Computed values

At the r2SCAN+U level, the MgNiGe₂O₆(221̄) surface (space group C2/c) shows a surface energy γ of 1.2 J/m^2.
According to DFT-HSE06, SrAg2GeSe4 (space group I-4) has a formation energy from the elements of -0.7 eV/atom.
According to r2SCAN+rVV10, the Th₃RuTe₂(131) surface (space group C2/m) has a surface energy γ of 0.9 J/m^2.
At the DFT-r2SCAN level, Sc₄TaN₅ (space group R3̄m) shows a calculated bandgap of 0.0 eV.
At the DFT (LDA) level, the L12 PrSn₃(111) surface shows a surface energy γ of 0.6 J/m^2.
According to r2SCAN+rVV10, the (111) surface of Zr3NbO (space group Pm-3m) has a surface energy γ of 2.2 J/m^2.
According to DFT-r2SCAN, the Zr₄PtGa(001) surface (space group P4/mcc) has a surface energy γ of 1.9 J/m^2.
According to DFT-r2SCAN, TiBe₁₅Si₁₆As₃₂ (space group I4̄) has a shear modulus of 59 GPa and an elastic modulus (E) of 143 GPa.